Simulation summary

[PBE] ordered In0.5Al0.5P (space group P-4m2, no. 115), neutral P_i defect, 32-atom cell: maximum host-atom displacement Δr_max = 1.018 Å
[PBEsol] fluorite-type TiH2, neutral N_i defect, 48-atom cell: maximum host-atom displacement Δr_max = 0.143 Å
[PBEsol] GaAlO3 (space group R32, no. 155), neutral F_i defect, 40-atom cell: maximum host-atom displacement Δr_max = 0.227 Å
[PBE] ordered YSc1.5Al0.5N3 (space group C2/m, no. 12), neutral N_i defect, 36-atom cell: maximum host-atom displacement Δr_max = 0.834 Å
[PBEsol] CdHgS2 (space group P3m1), neutral S interstitial, 36-atom cell: maximum host-atom displacement Δr_max = 1.008 Å
[r2SCAN] TaVN (space group P4/nmm), neutral N interstitial, 24-atom cell: maximum host-atom displacement Δr_max = 0.311 Å
[PBE+D3(BJ)] ordered MoS0.5Se1.5 (space group P3m1, no. 156), neutral H_i defect, 24-atom cell: maximum host-atom displacement Δr_max = 0.056 Å
[PBE] ordered Sn0.125Si0.375Ge0.5 (space group P-4m2, no. 115), neutral Si_i defect, 32-atom cell: maximum host-atom displacement Δr_max = 0.167 Å
[PBEsol] ordered LiTa0.5Nb0.5O3 (space group R3, no. 146), neutral F_i defect, 40-atom cell: maximum host-atom displacement Δr_max = 0.262 Å
[r2SCAN] CdMg2ZnO4 (space group Pm), neutral Cd interstitial, 32-atom cell: maximum host-atom displacement Δr_max = 1.715 Å
[PBE] ordered InP0.4As0.6 (space group Imm2, no. 44), neutral In_i defect, 30-atom cell: maximum host-atom displacement Δr_max = 0.347 Å
[r2SCAN] ordered Sc0.25Al0.75N (space group Pm-3m, no. 221), neutral H_i defect, 32-atom cell: maximum host-atom displacement Δr_max = 0.220 Å
[PBE+D3(BJ)] HfSnSe4 (space group P-3m1, no. 164), neutral H_i defect, 24-atom cell: maximum host-atom displacement Δr_max = 0.357 Å
[PBE+D3(BJ)] TaW2MoS8 (space group P3m1), neutral Ta interstitial, 36-atom cell: maximum host-atom displacement Δr_max = 1.427 Å
[PBEsol] InAl3N3As (space group P3m1, no. 156), neutral As_N defect (next to 1 Al), under +3% of biaxial strain in the (0001) plane (on the ordered crystal's own axes), 32-atom cell: maximum host-atom displacement Δr_max = 0.794 Å
[r2SCAN] Mg2ZnSTe2 (space group P3m1, no. 156), neutral O_i defect, 24-atom cell: maximum host-atom displacement Δr_max = 1.675 Å
[r2SCAN] Ru11Rh (space group Amm2, no. 38), neutral H_i defect, 36-atom cell: maximum host-atom displacement Δr_max = 0.036 Å
[PBE] Ga3Li (space group R-3m, no. 166), neutral H_i defect, under -1.6% of biaxial strain in the (111) plane, 36-atom cell: maximum host-atom displacement Δr_max = 0.201 Å
[r2SCAN] CdZnS2 (space group P3m1), neutral Zn interstitial, 36-atom cell: maximum host-atom displacement Δr_max = 0.127 Å
[PBEsol] ordered ZrGe0.5Si0.5O4 (space group I-4, no. 82), neutral V_O defect (next to 1 Ge), 24-atom cell: maximum host-atom displacement Δr_max = 0.344 Å
[PBEsol] CsMnSb (space group P4/nmm, no. 129), neutral B_i defect, 24-atom cell: maximum host-atom displacement Δr_max = 0.460 Å
[PBEsol] MgCo2S4 (space group Fd-3m, no. 227), neutral Co_i defect, 28-atom cell: maximum host-atom displacement Δr_max = 0.383 Å
[PBEsol] ScInSiGeO7 (space group P1), neutral Ge interstitial, 33-atom cell: maximum host-atom displacement Δr_max = 1.397 Å
[LDA] ferroelectric LiNbO3 (space group R3c), neutral F interstitial, 40-atom cell: maximum host-atom displacement Δr_max = 0.805 Å
[PBE+D3(BJ)] Bi6Te5Se (space group P3m1, no. 156), neutral N_i defect, 36-atom cell: maximum host-atom displacement Δr_max = 0.621 Å
[PBE] Ti2Mo2CN (space group I-4m2, no. 119), neutral Mo_i defect, 30-atom cell: maximum host-atom displacement Δr_max = 2.432 Å
[PBEsol] GaAl2PAs2 (space group P3m1, no. 156), neutral Li_i defect, 24-atom cell: maximum host-atom displacement Δr_max = 0.066 Å
[PBEsol] ordered NaZnAs0.5Sb0.5 (space group P4mm, no. 99), neutral Na_i defect, 24-atom cell: maximum host-atom displacement Δr_max = 0.430 Å
[r²SCAN+D3(BJ)] TaCl2I2 (space group Immm, no. 71), neutral Cu_i defect, 30-atom cell: maximum host-atom displacement Δr_max = 0.164 Å
[LDA] Au3Cu3Sn2 (space group Amm2, no. 38), neutral H_i defect, 32-atom cell: maximum host-atom displacement Δr_max = 0.539 Å
[r²SCAN+D3(BJ)] Sn3SSe5 (space group P31m, no. 157), neutral H_i defect, 27-atom cell: maximum host-atom displacement Δr_max = 0.232 Å
[PBE+D3(BJ)] NbWSe3Te (space group P3m1), neutral O interstitial, 24-atom cell: maximum host-atom displacement Δr_max = 1.091 Å